Simulation summary

| crystal | space group | case | theory | remark | result |
|---|---|---|---|---|---|
| Cd3BaO4 | Cmmm | - | GGA-PBEsol | - | density of states within about 0.2 eV of the Fermi level 0.147 states/eV per atom |
| intermetallic FePd7 | Fm-3m | +2.25% biaxial strain in the (110) plane | r²SCAN | - | density of states within about 0.2 eV of the Fermi level 1.055 states/eV per atom; spin polarisation near the Fermi level -58.39 %; largest spin moment on one atom 3.654 μB; orbital moment of the most magnetic element 0.066 μB; energy relative to the unstrained cell 13.02 meV/atom; mean in-plane stress, positive in tension 6.224 GPa |
| Mg3Nb6O11 | P-3m1 | -2.25% biaxial strain in the (0001) plane, other dimensions held | GGA-PBEsol | - | energy relative to the unstrained cell 18.97 meV/atom; mean in-plane stress, positive in tension -11.59 GPa |
| intermetallic Co4Pd3 | R-3m | - | SevenNet-l3i5 (machine-learned potential) | - | lowest optical phonon at the zone centre (negative if imaginary) 47.83 cm⁻¹ |
| TiMo2Al2 | P4/mbm | - | r²SCAN | - | formation energy -0.28 eV per atom |
| C20H13Br2Sb | P-1 | - | HSE06+D3 | - | calculated smallest direct gap 3.838 eV |
| As7BIn6 | R3m | - | MACE-MPA-0 (machine-learned potential) | without LO-TO splitting | highest zone-center phonon frequency 475 cm⁻¹ |
| palladium nickel silicide PdNiSi2 | P21/m | at 6 GPa | HSE | - | density of states within about 0.2 eV of the Fermi level 0.245 states/eV per atom |